DFT results

When trigonal CdMgSSe (P3m1, #156) (+1.5% (11-20) biaxial strain) is calculated with DFT (PBEsol), the effective mass of electrons is 0.16 mₑ.
When rhombohedral Sc2LuAlO6 (R3, #146) is calculated with RPBE, the effective mass of electrons is 3.95 mₑ.
We ran PBE+D3(BJ) on monoclinic Al6P3As2Sb (C2, #5) and found that its effective mass of electrons is 0.28 mₑ.
We ran GLLB-SC on trigonal Ga3P2As (P3m1, #156) (shear strain of +5.4% between the [1-100] and [0001] directions) and found that its effective mass of electrons is 0.19 mₑ.
When ZrGeSi2O8 (C2/m) (+1.6% biaxial strain in the (001) plane) is calculated with GLLB-SC, the effective mass of electrons is 0.47 mₑ.
When GeSn2N4 (Pm) (at 6 GPa) is calculated with r2SCAN meta-GGA, the effective mass of electrons is 0.18 mₑ.
We ran DFT (PBEsol) on CdTe (under 4 GPa pressure) and found that its effective mass of electrons is 0.07 mₑ. When CdTe (zincblende, F-43m) at ambient pressure is measured, the electron mass is 0.11 m_e (300 K).
When Cd3Bi2S2Cl8 (C2/m) is calculated with PBE+D3(BJ), the effective mass of electrons is 0.79 mₑ.
When tetragonal BaSrZr2O6 (P4/mmm, #123) (shear strain of +4.5% between the [100] and [001] directions) is calculated with DFT-LDA, the effective mass of electrons is 0.48 mₑ.
When monoclinic YScGaN3 (Cm, #8) (-3% (001) biaxial strain) is calculated with DFT (PBEsol), the effective mass of electrons is 0.24 mₑ.
When ScInBN3 (P-3m1) is calculated with DFT (PBE), the effective mass of electrons is 0.30 mₑ.
When Sr2HfTiO6 (Amm2) (+2% biaxial strain in the (001) plane) is calculated with DFT (PBEsol) (remark: doubtful), the effective mass of electrons is 2.27 mₑ.
We ran PBE+D4 on AgCd2AlTe4 (Amm2) (remark: doubtful: the gap is so narrow that the bands may be inverted) and found that its effective mass of electrons is 0.06 mₑ.
When SnSiC2 (P-6m2) is calculated with r2SCAN+rVV10, the effective mass of electrons is 0.34 mₑ.
We ran r2SCAN meta-GGA on MgO (under 1.5 GPa pressure) and found that its effective mass of electrons is 0.37 mₑ.
We ran PBE+D3(BJ) on Zn2SeTe (P3m1) and found that its effective mass of electrons is 0.10 mₑ.